amorphous SiO₂ with 4.1 OH/nm², reaction O-H* + Ru(EtCp)2 → O-Ru(EtCp)* + EtCpH (Ru(EtCp)2 = bis(ethylcyclopentadienyl)ruthenium) at a full inhibitor layer of butyltrihydroxysilane (bound by Si(nBu)(OH)3 + H* → SiC4H11O2* + H2O; 2.8 per nm²), less one molecule per cell,, 1.45 nm² cell
functional: optB88-vdW//r²SCAN+rVV10
remark: not checked against measurements; an unconfirmed saddle; one patch of a glass that a learned potential made; the slab has a lower form
transition-state level, with the zero of energy at the separated reactants: 0.64 eV
energy barrier with respect to the adsorbed state: 2.03 eV

Ir_2 cluster on the clean W-terminated WC(0001) surface, unreacted with the surface
functional: RPBE
remark: the same calculation in r2SCAN+rVV10 missed its lab check
energy of the heaped or upright form less the flat-lying form: 3.92 eV

m-HfO₂, defect pair of an indium-on-hafnium substitution and an oxygen monovacancy, charge +2, spin 1/2, on the O site with 3 Hf at a mean 2.08 Å, about C1 symmetry, nucleus: Hf with 7 O at 2.06 to 2.24 Å, 3.38 Å from the atom with the most spin
functional: r²SCAN on HSE06 geometries
remark: the isotropic part lacks core polarization
isotropic component of the ¹⁷⁷Hf hyperfine tensor: -2.91 MHz
¹⁷⁷Hf anisotropic hyperfine parameter b (A∥ = a + 2b): -0.12 MHz

InMe3 adsorbed on amorphous Al2O3 with 7.2 F per nm², coverage 0.90 per nm², reacted: split into InC2H6 (on F) and CH3 (on Al), 1 In-C bond opened
functional: ωB97M-V//r²SCAN+rVV10
remark: not checked against measurements; one small patch, and a learned potential made the glass; the surface is metastable, as it has a lower form; other products may be lower
reactive chemisorption energy, gas-phase reference (negative = exothermic): -1.82 eV

CH₂CC(a) → CHCC(a) + H(a) on the Ru(0001) facet
functional: rev-vdW-DF2
C-H bond length in the transition state (breaking bond): 1.55 Å
ν‡ (magnitude of the imaginary frequency, fixed slab): 868 1/cm
Bader charge on the adsorbate in the transition state (net): -0.81 e
ZPE difference between transition state and initial state: -0.13 eV

4H-SiC, defect pair of a phosphorus-on-silicon substitution and nitrogen in an interstitial position, 4H polytype, charge +1, spin 1/2, on the quasi-cubic site of Si, about C1 symmetry, nucleus: C with 1 P at 1.80 Å and 3 Si at 1.88 to 1.93 Å, 2.72 Å from the atom with the most spin
functional: r²SCAN on HSE06 geometries
Voronoi spin population of the atom: 0.029 electrons

a free-standing (011) film of 8 cation layers cut from polar orthorhombic (Pca21) ZrO2, polar axis c, with 1 HF taken up on each face per 38 Å² cell
functional: one-shot HSE06 on r²SCAN+rVV10 orbitals and geometries
remark: not checked against measurements; it may have no barrier to the lower form; sensitive to the arrangement of H; only metastable; the k-mesh can miss a band edge
ionization energy at the positive polar face: 7.31 eV
VBM depth below the vacuum level of the negative polar face: 9.11 eV
E_vac − E_CBM at the positive polar face: 2.70 eV
electron affinity (negative polarization face): 4.50 eV
computed VBM–CBM gap (counting any surface states): 4.60 eV

CH3F adsorbed on bare anatase TiO2(101), coverage 0.86 per nm², intact
functional: r²SCAN+rVV10
adsorption-induced deformation energy of the surface: 0.07 eV
adsorbate deformation energy: 0.02 eV
interaction energy (E_int) of the distorted fragments, adsorbate and surface: -0.77 eV
Ec^nl contribution to E_ads: -0.16 eV
change in zero-point energy upon adsorption: 0.05 eV
highest-frequency harmonic mode of the adsorbate: 3167 1/cm

wurtzite InN (P63mc), Al on In's site, neutral, averaged over directions
functional: HSE06 (partly with r²SCAN force constants) + T-matrix and Boltzmann transport
remark: the same calculation in r2SCAN missed its lab check
critical defect concentration for a 10% drop in κL at room temperature: 6.7e+18 cm⁻³
critical defect concentration for a 50% drop in κL at room temperature: 1.3e+20 cm⁻³

gas-phase DEA pathway of SbBr₂(NH₂) with SbBr₂⁻ as the ionic fragment and NH₂ as the neutral fragment
functional: ωB97M-V//ωB97X-D3(BJ)
remark: not checked against measurements; a ground state's spin is unsure
thermodynamic energy threshold E_thr at 0 K: 0.82 eV

reaction Co(iPr-amd)2* → Co(CH3CH(CH2)NC(CH3)NCH(CH3)CH3)(iPr-amd)* + H* on Co(0001), iPr-amd: N,N'-diisopropylacetamidinate
functional: RPBE//rev-vdW-DF2
remark: this method puts whole depositions too far uphill; may be bound too weakly, as this method favours another spin
reaction energy at infinite separation of the adsorbed species: 0.23 eV

CH3C(O)CHC(CH2)O adsorbed on Al-terminated θ-CuAl2(001)
functional: rev-vdW-DF2
total net Bader charge summed over the adsorbate atoms: -3.21 e
work function change upon adsorption at one adsorbate per 1.46 nm²: -0.16 eV
harmonic ν_max of the adsorbate: 3071 1/cm

MoSe₂/WSe₂/WSe₂ van der Waals heterostructure (bottom/middle/top) in the AbA/CaC/AbA configuration, sites lettered from the bottom, anions in capitals, strained to a common lattice
functional: HSE06 on r²SCAN+rVV10 geometries
remark: not checked against measurements
CBM weight on layer 2 from the bottom: 0.00 %
CBM weight on layer 3 from the bottom: 0.00 %

gas-phase reaction Y(iPrCp)3 → Y(iPrCp)2 + iPrCp
functional: ωB97M-V//PBE0-D3(BJ)
remark: not checked against measurements
BDE_298: 410.4 kJ/mol
ΔG (298 K, 1 bar): 344 kJ/mol
ΔG (500 K, 1 bar): 297 kJ/mol
ΔG (700 K, 1 bar): 250 kJ/mol

RuSi (Pm-3m, no. 221), fluorine-on-silicon substitution
functional: r2SCAN
point-defect relaxation volume from a 216-site supercell calculation: -3.2 Å^3
minimum interatomic distance between the defect atom and Ru: 2.62 Å
net atomic charge of the F defect atom from Bader analysis: -0.77 e

Ru substituting for one Si atom at a depth of 6.1 Å in Si-terminated CoSi₂(111)
functional: rev-vdW-DF2
remark: this method missed its lab check on pure metals; the thin clean slab is slightly more stable with its upper planes slid
ΔE_sub (Ru from Ru(s), Si to Si(s)): 0.38 eV

first transition state in the aqueous cleavage of the Zr-N bond of ZrF3-NHZr(OH)3 (a cluster model of the oxidised surface of a nitride of Zr) by HCl, 3 further explicit waters, etchant at 1 mol/L, its parts already together, a path on which the metal first binds the new group; at this point: Zr-Cl forms
functional: B3LYP-D4/C-PCM
Zr–N_LG distance (LG: leaving group): 2.302 Å
magnitude of the imaginary frequency ν‡: 38 1/cm
internuclear distance of the nascent Zr–Cl bond: 3.495 Å
angle of the bond being formed to the leaving-group bond: 71 degrees

threefold-coordinated Si with back bonds to one Ge, one O and one Si near the interface of HfO₂/SiO₂ on Si-strained Si₀.₇₅Ge₀.₂₅(001), 0.6 Å into the Si0.75Ge0.25 from interface 1, the upper (001) face of Si0.75Ge0.25 against SiO2, total charge 0, reaction: Si• + H2S → Si-SH + H
functional: HISS + transition-state theory with a kT/h prefactor
remark: one path at one site in one model; the released atom ends up bonded, not free; an end point may not be fully relaxed; more than one step, with one saddle converged; not checked against measurements
common logarithm of the forward rate coefficient in s⁻¹, with zero-point correction, at 125 °C: 6.7
common logarithm of the forward rate coefficient in s⁻¹, with zero-point correction, at 400 °C: 9.5

W (Im-3m), under a constant hydrostatic pressure of 8 GPa, in tension along [111], other stresses relaxed, stress and strain counted from the hydrostatic state
functional: PBEsol
remark: not checked against measurements
ideal tensile strength (ITS, first local maximum in true stress): 45.5 GPa
nominal tensile strain at the stress maximum: 25 %

gas-phase dissociation Mo(O)MeCl⁺ → MoOCl⁺ + CH3
functional: ωB97M-V//ωB97X-D3(BJ)
remark: not checked against measurements
dissociation energy (T = 0 K): 2.60 eV

bare Cu2O(111), ordered monolayer of the phosphonic acid C11H23O3P (R-PO(OH)2 → RPO3H* + H*, R = undec-10-enyl, H* on a surface anion), 3.23 molecules per nm², 1 per cell
functional: BEEF-vdW on rev-vdW-DF2 geometries
remark: this kind of calculation missed its lab check; such changes were mostly too negative; a non-stoichiometric surface may be more stable; includes a rearrangement of the surface
work function change upon coating (vacuum level shift, no band bending): -0.56 eV

ordered Hf₀.₅Zr₀.₅O₂ (Pc, no. 7), manganese-on-hafnium substitution, net spin 4 μB at charge -1 and 5 μB at charge -2
functional: DD-r²SCAN + one-dimensional multiphonon theory with HSE06 coupling
remark: such values missed their lab check badly, and real capture can be far faster
σn (direct multiphonon, 300 K, q = -1): 9.2e-23 cm²

LaNi₂In (Pmma, no. 51), r2SCAN structure, axes b < a < c
functional: PBEsol
resistivity–mean free path product for transport along a, constant-λ approximation: 16.7 ×10⁻¹⁶ Ω m²
resistivity–mean free path product for transport along b, constant-λ approximation: 16.0 ×10⁻¹⁶ Ω m²
resistivity–mean free path product for transport along c, constant-λ approximation: 21.2 ×10⁻¹⁶ Ω m²
resistivity times electron mean free path (same λ for all states, from the directional mean of the conductivity): 17.7 ×10⁻¹⁶ Ω m²

amorphous InGaZnO4, In atom (bonded to 5 O; 2.12 Å from the defect) at an O vacancy holding one H (charge +1; as H on metal; the missing O was bonded to 3 In and 1 Ga; nearest metals In at 1.9 Å, In at 2.1 Å, Ga at 2.4 Å, In at 2.4 Å and Ga at 3.3 Å)
functional: r2SCAN
remark: not checked against measurements; a learned potential made the glass; includes a lasting rearrangement of the glass; without the cell's charged background, about 0.2 eV higher per unit of positive charge; with the core hole its sign may differ
initial-state In 1s core-level binding energy shift relative to the In average in the defect-free film: 0.42 eV
initial-state chemical shift of the In 1s XPS binding energy from the same atom's defect-free value: 0.32 eV